Sn migration by the interstitial mechanism in TaN (space group P-6m2) was studied in RPBE on r2SCAN geometries (remark: not checked against measurements), where its energy of the true interstitial above the lowest form, where it takes a host atom's site equals 1.84 eV.
Interstitial W (W<sub>i</sub>) diffusion in orthorhombic TiSi (space group No. 62) (axes b < c < a) was studied in PBEsol on r2SCAN geometries (remark: not checked against measurements), where its energy of the true interstitial above the lowest form, where it takes a host atom's site equals 0.78 eV.
Interstitial Os (Os<sub>i</sub>) diffusion in cubic WN (space group No. 221) was studied in PBEsol on r2SCAN geometries (remark: not checked against measurements; a lower, disordered structure isn't counted), where its energy of the true interstitial above the lowest form, where it takes a host atom's site equals 0.49 eV.
Interstitial W (W<sub>i</sub>) diffusion in hexagonal MoP (space group No. 187) was studied in RPBE on r2SCAN geometries (remark: not checked against measurements), where its energy of the true interstitial above the lowest form, where it takes a host atom's site equals 0.25 eV.